DFT results

When CoIr3Ge2 in P3m1 is calculated with PET-OMat-S (machine-learned potential), the bulk modulus is 200 GPa.
We ran MACE-MPA-0 (machine-learned potential) on PdPtCu2O4 in P2/m (-3% uniaxial strain along [001]) and found that its volume is 11 Å³/atom.